Calculated properties

Task: estimate the r²SCAN result for orthorhombic Rh<sub>4</sub>FeMn<sub>3</sub> (space group #47).
Answer: electrons per atom (filled shells, Mn 3d) 5.5, band centre from the Fermi level (filled shells, Mn 3d) -2.74 eV, electrons per atom (filled shells, Fe 3d) 6.4, band centre from the Fermi level (filled shells, Fe 3d) -3.93 eV, electrons per atom (filled shells, Rh 4d) 8.5 and band centre from the Fermi level (filled shells, Rh 4d) -2.69 eV